Computed values

r²SCAN run on low-density amorphous InGaZnO4 (5.24 g/cm³), Zn atom (bonded to 3 O and 1 H; to 4 O without the defect; 1.89 Å from the defect) at an O vacancy holding one H (charge +1; as H on metal; the missing O was bonded to 1 In, 2 Ga and 1 Zn; nearest metals Ga at 2.0 Å, Ga at 2.0 Å, Zn at 2.1 Å, In at 2.4 Å and Zn at 3.7 Å) (remark: such values missed their lab check; a learned potential made the glass; the structure isn't a minimum in HSE06) finished: electric quadrupole interaction constant C_Q(⁶⁷Zn) = -33.5 MHz, quadrupole asymmetry parameter η = 0.45
r²SCAN run on amorphous In-Ga-Zn oxide (In:Ga:Zn = 2:1:1), Zn atom (bonded to 4 O at 1.92 to 2.13 Å), defect-free, quenched sample 3 (remark: such values missed their lab check; a learned potential made the glass) finished: electric quadrupole interaction constant C_Q(⁶⁷Zn) = 20.5 MHz, quadrupole asymmetry parameter η = 0.14